Compound	Space group	Case	Theory	Remark	Result	lab value
WSe$_{2}$	-	free-standing 2D crystal, 2L, θ = 180°, Se-over-hollow registry	DFT-r2SCAN	-	electron affinity 3.6 eV	-
tetragonal BaO$_{2}$	I4/mmm, No. 139	-	DFT-r2SCAN	-	lattice constant a 3.810 Å; lattice constant c 6.858 Å; density 5.648 g/cm³; mean distance to the nearest neighbour 1.883 Å; mean distance from Ba to its 10 nearest neighbours 2.773 Å	a = 5.351 Å (tetragonal), density = 5.43 g/cm³ (tetragonal)
PdIr	P$\bar{3}$m1, No. 164	2:2 superlattice	DFT-PBE	-	density 16.62 g/cm³; mean distance to the nearest neighbour 2.714 Å; lattice constant a 2.757 Å; lattice constant c 9.066 Å; mean distance from Ir to its 12 nearest neighbours 2.743 Å; mean distance from Pd to its 12 nearest neighbours 2.784 Å	-
ordered Ta$_{0.5}$Nb$_{0.5}$WMo	Amm2, No. 38	1:1 superlattice	SevenNet-l3i5 (machine-learned potential)	-	formation energy -0.1 eV per atom	-
W$_{3}$Re	P4$_{2}$/mmc, No. 131	-	MACE-MPA-0 (machine-learned potential)	-	volume 16 Å³ per atom	-
Ti2NbVSi3Pd	Pmm2	1 + 1 superlattice	PET-OMAD-S (machine-learned potential)	doubtful: it relaxed to a cell whose proportions differ from the given one's by over 8%	shear modulus (Hill average) 58.89 GPa; Young's modulus (Hill average) 157.8 GPa; highest zone-centre vibration of the computed cell 385.6 cm⁻¹; Poisson's ratio (Hill average) 0.339; longitudinal speed of sound in a polycrystal 6.188 km/s; transverse speed of sound in a polycrystal 3.052 km/s	-
ordered Al$_{0.5}$Ga$_{0.5}$P$_{0.5}$As$_{0.5}$	P$\bar{4}$m2, No. 115	2:2 superlattice	PET-OMat-S (machine-learned potential)	-	volume 22 Å³ per atom	-
TaZrNbN3	P3m1	-	PET-OMat-S (machine-learned potential)	-	volume 11 Å³ per atom	-
ordered Al$_{0.5}$Ga$_{0.5}$As$_{0.5}$Sb$_{0.5}$	Pm, No. 6	1:1 superlattice	PET-OMat-S (machine-learned potential)	-	shear modulus (Hill average) 32.02 GPa; Young's modulus (Hill average) 80.04 GPa	-
LiBiTiSnO$_{6}$	R3, No. 146	1:1 superlattice	DFT-PBEsol	-	volume 12 Å³ per atom	-
GaSe	-	sheet, two layers, turned 180°, Se over Ga	PET-OMAD-S+D3(BJ) (machine-learned potential)	-	binding energy of the two layers 0.471 J/m²	-
VMoSSeTe$_{2}$	P3m1, No. 156	1:1 superlattice	DFT-PBE	-	net magnetic moment 0.1 μB per atom	-
LuTlPI	-	free-standing 2D crystal, bilayer, 0° twist, Tl atop Lu	rVV10	doubtful	ionization potential 5.5 eV	-
NiCoSi	Pnma, No. 62	-	PET-OMat-S (machine-learned potential)	-	volume 11 Å³ per atom	-
HfTiMo$_{2}$CN$_{3}$	P3m1, No. 156	1:1 superlattice	DFT-PBEsol	-	volume 10 Å³ per atom	-
HfZrNbNiSi$_{4}$	P1, No. 1	2:2 superlattice	PET-OMat-S (machine-learned potential)	-	volume 16 Å³ per atom	-
Li2HfTa	Pmm2	-	DFT-PBEsol	-	density of states within about 0.4 eV of the Fermi level 0.660 states/eV per atom	-
ordered Ba$_{0.5}$Sr$_{0.5}$ZrO$_{3}$	P4/mmm, No. 123	-	PET-OMat-S (machine-learned potential)	-	volume 15 Å³ per atom	-
InGaS2	-	sheet, two layers, turned 180°, S over In	DFT-HSE06	-	computed band gap 2.4 eV	-
Zn2GeSe4	I-42m	-	PET-MAD-S 1.6+D3(BJ) (machine-learned potential)	-	formation energy -0.6 eV per atom	-
KGeSb	P6$_{3}$mc, No. 186	-	DFT-PBEsol	-	elastic constant C44 15.12 GPa; highest zone-centre vibration of the computed cell 216.3 cm⁻¹; Poisson's ratio (Hill average) 0.244; longitudinal speed of sound in a polycrystal 3.484 km/s; transverse speed of sound in a polycrystal 2.028 km/s; elastic Debye temperature 212.3 K	-
SnZnSe$_{2}$	-	free-standing 2D crystal, bilayer, parallel stacking, Se over Se	PBE+D3(BJ)	-	binding energy of the two layers 0.208 J/m²	-
Fe$_{2}$PtB$_{3}$	Cmcm, No. 63	-	MACE-MPA-0 (machine-learned potential)	not the ground state; doubtful: it relaxed to a cell whose proportions differ from the given one's by over 8%	bulk modulus 241 GPa	-
CrPI	-	free-standing 2D crystal, bilayer, 180° twist, P on top of Cr	rev-vdW-DF2	-	net magnetic moment 0.7 μB per atom	-